Simulation summary

Y₆Ag₃AuIn₂ in I4mm, no. 107 was studied in SevenNet-0 (machine-learned potential), where its compression modulus equals 65 GPa.
ordered Hf₀.₅Ti₀.₅Au in P4mm, no. 99 (pressure: 2.5 GPa) was studied in PET-OMat-S (machine-learned potential) (remark: without LO-TO splitting), where its maximum zone-center phonon frequency (no LO-TO splitting) equals 248 cm⁻¹.
Al6P2AsSb3 in P3m1 (+3% biaxial strain in the (11-20) plane) was studied in r2SCAN (remark: without LO-TO splitting), where its maximum zone-center phonon frequency (no LO-TO splitting) equals 414 cm⁻¹.
Sr₂TiAlO₆ in Fm-3m, no. 225 was studied in SCAN, where its average volume per atom equals 11.4 Å³/atom.
Within HSE06, CaPd2Sn in R-3m is found to have a minimum optical phonon frequency ω_min at the Γ point (imaginary modes negative) of 81.96 cm⁻¹.
AlLaNi₂As₂ in P-3m1, no. 164 was studied in r2SCAN, where its average volume per atom equals 16.8 Å³/atom.
Within HSEsol+SOC, TaPt4 in I4/m is found to have an average volume per atom of 15.1 Å³/atom.
CuAu-ordered In₀.₅Ga₀.₅P in P-4m2, no. 115 ([001] axis strained uniaxially by +0.5%) was studied in PBEsol, where its strain energy Es equals 0.127 meV/atom and its axial stress under uniaxial loading (tensile positive) equals 0.377 GPa.
Within PBEsol+SOC, Mn₂OsSi in Pmmm, no. 47 ((100) biaxial strain, ε = +1.2%) (remark: doubtful) is found to have a net magnetic moment μ of 0.50 μ_B/atom.
PbBrI in P2₁/m, no. 11 (under biaxial strain of +2% in the (100) plane, other dimensions fixed) was studied in rVV10, where its minimum optical phonon frequency ω_min at the Γ point (imaginary modes negative) equals 15.14 cm⁻¹.
Within r2SCAN, GeTiO₄ in Cmmm, no. 65 (remark: without LO-TO splitting) is found to have a maximum zone-center phonon frequency (no LO-TO splitting) of 826 cm⁻¹.
ordered In₀.₅Al₀.₅Sb in P-4m2, no. 115 ((001) biaxial strain, ε = +2%) was studied in mBEEF, where its average volume per atom equals 32.7 Å³/atom.
Within rMS-RPBEl, YMn₂GeSi in I4mm, no. 107 is found to have a DOS within ~0.2 eV of EF of 0.541 states/eV per atom, a spin polarisation near the Fermi level of -38.80 % and a maximum local spin moment of 2.311 μ_B.
Ag₂CdSnS₄ in Pm, no. 6 ([100] axis strained uniaxially by +4.5%) was studied in PET-OMat-S (machine-learned potential) (remark: without LO-TO splitting), where its maximum zone-center phonon frequency (no LO-TO splitting) equals 320 cm⁻¹.
Mg₂Al₂Te₄Se in P-3m1, no. 164 ([1-100] axis strained by +1%, remaining dimensions unchanged) was studied in PBEsol+D3(BJ), where its calculated minimum direct band gap equals 0.838 eV.
Within SCAN+rVV10, SrNbNiAs₂ in I-4m2, no. 119 is found to have an average volume per atom of 20.4 Å³/atom.